Computed values

At the DFT-r2SCAN level, the (321) surface of Y12Ni6Pb in Im-3 shows a surface formation energy of 1.18 J/m2. According to r²SCAN+rVV10, the (001) surface of SrHfN2 in P4/nmm has a surface formation energy of 1.06 J/m2. At the r²SCAN+rVV10 level, the (001) surface of CuIn3P2Se2 in P-4m2 shows a surface formation energy of 0.38 J/m2. At the DFT-r2SCAN level, Au4MgSc3 (01-18) in R-3m shows a surface formation energy of 1.17 J/m2. At the DFT-r2SCAN level, the (21-30) surface of Sc6FeTe2 in P-62m shows a surface formation energy of 0.93 J/m2. At the DFT-r2SCAN level, Cu2S2Se2SiZn (10-1) in C2 shows a surface formation energy of 0.62 J/m2. At the DFT-r2SCAN level, GeO20Sb12 (211) in I23 shows a surface formation energy of 0.31 J/m2. According to DFT-r2SCAN, ordered Sr0.8Ca0.2O (310) in I4/m has a surface formation energy of 0.64 J/m2. At the DFT-r2SCAN level, Ag2GaInS4 (121) in I-4 shows a surface formation energy of 0.56 J/m2. At the r²SCAN+rVV10 level, the (11-1) surface of monoclinic N2O4 in P21/c shows a surface formation energy of 0.14 J/m2. At the DFT-r2SCAN level, L12 Fe3Ge (221) shows a surface formation energy of 1.97 J/m2. According to DFT-r2SCAN, BGa2O12P3 (10-12) in P6_3/m has a surface formation energy of 0.93 J/m2.